Crystal & Space group & Case & Theory & Result \\
\hline
Zr$_2$Nb$_3$MoN$_6$ & #38 & - & PET-OMAD-S (machine-learned potential) & formation energy per atom -1.37 eV/atom \\
In2Ga2S3Te & P3m1 & I substituting for S (site 1 of 3), 1 in 12 & r²SCAN+D3(BJ) & cell parameter a 3.883 Å; c 16.54 Å; avg. dopant–NN distance (3 neighbors) 2.930 Å; relative change in mean atomic volume 2.544 % \\